Nb2ZrCN2 (space group P3m1) was studied in WC (remark: doubtful: it includes the strain energy of another functional's geometry), where its energy of formation equals -1.20 eV/atom.

NbHf3B8 (space group P6/mmm, #191) was studied in DFT-PBEsol, where its energy of formation equals -1.02 eV/atom.

TiNbAlC (space group P-6m2) was studied in DFT-PBE, where its energy of formation equals -0.70 eV/atom.

CuRhRuTa (space group P4mm, #99) was studied in DFT-PBEsol, where its energy of formation equals -0.28 eV/atom.

Within r2SCAN+SOC, ReGa2 (space group P63/mmc) (remark: doubtful: it includes the strain energy of another functional's geometry) is found to have an energy of formation of 0.34 eV/atom.

Within DFT-PBE, RuWGe2 (space group Fm-3m, #225) is found to have an energy of formation of 0.26 eV/atom.

ZnMgTe2 (space group P6_3mc, #186) was studied in DFT-PBEsol, where its energy of formation equals -0.59 eV/atom.

Within PET-OMAD-S (machine-learned potential), Nb4CN3 (space group P4/mmm, #123) is found to have an energy of formation of -1.05 eV/atom.

MgCa2C3N6 (space group C2/m, #12) was studied in PET-OMAD-S (machine-learned potential), where its energy of formation equals -0.86 eV/atom.

Within DFT-r2SCAN, WBeO4 (space group F-43m, #216) is found to have an energy of formation of -2.49 eV/atom.

Within MS2, rutile SnO2 (initially in the rutile phase) (remark: doubtful: it includes the strain energy of another functional's geometry) is found to have an energy of formation of -1.79 eV/atom. When SnO2 (P42/mnm) is measured, the formation enthalpy is -138.8 kcal/mol (rutile).

Within MACE-MPA-0 (machine-learned potential), MoAl2 (space group P6/mmm) is found to have an energy of formation of -0.14 eV/atom.